Rb2SeCl6 (Fm-3m); r²SCAN+rVV10; energy of formation -1.41 eV per atom
Th4Sb2AsP (P2/m); r²SCAN+rVV10; energy of formation -1.39 eV per atom
RaGaSnH (P3m1); r²SCAN+rVV10; energy of formation -0.57 eV per atom
Sr4As3 (Pbam); r²SCAN+rVV10; energy of formation -1.37 eV per atom
Al3Pd2Ti3 (Pmmm); DFT (r2SCAN); energy of formation -0.59 eV per atom
CH5FO4PSc (P2_12_12_1); r²SCAN+rVV10; energy of formation -1.83 eV per atom
MnUF6·3H2O (C2/c); r²SCAN+U; energy of formation -2.30 eV per atom
SrPdAg3 (P21/m); DFT (r2SCAN); energy of formation -0.25 eV per atom
Ni2CoLa (R3m); DFT (r2SCAN); energy of formation -0.11 eV per atom
BiCuBaP (P4/nmm); r²SCAN+rVV10; energy of formation -0.65 eV per atom
Al5GaPd6 (Immm); DFT (r2SCAN); energy of formation -0.84 eV per atom
Al2Ag6La (P4/mmm); DFT (r2SCAN); energy of formation -0.20 eV per atom
Ga4V2Hf (I4/mmm); DFT (r2SCAN); energy of formation -0.44 eV per atom
PuAcLiO6 (P312); DFT (r2SCAN); energy of formation -2.53 eV per atom
SrLaTi2O6 (Pc); r²SCAN+U; energy of formation -3.52 eV per atom
PdIrSe6 (P-1); r²SCAN+rVV10; energy of formation -0.25 eV per atom